formula & space group & functional & cell volume per atom [Å^3/atom] \\
\hline
LaCd3PSe3 & R3m & r2SCAN+rVV10 & 28.0 \\
K2ZnZrSe3S & Pm & r2SCAN & 25.8 \\
La2Pd6Si & Fm-3m & r2SCAN & 18.9 \\
LiCa2ZnN & P4/mmm & r2SCAN & 19.6 \\
CuVO4 & C2/c & r2SCAN+U & 14.9 \\
Ta3Se & P42/nbc & r2SCAN+rVV10 & 17.0 \\
Cs2PtTe2S & P-1 & r2SCAN & 37.8 \\
Cd7Sb2Te4 & C2/c & r2SCAN+rVV10 & 32.8 \\